Calculated properties

Calculations on tetragonal ZnGaAlSe₄ (I4̄) with r2SCAN (remark: signs depend on the cell's orientation) yield an ionic Pockels coefficient r63 of -0.10 pm/V, an ionic Pockels coefficient r41 of 0.00 pm/V, an ionic Pockels coefficient r13 of 0.08 pm/V and an ionic Pockels coefficient r51 of 0.11 pm/V.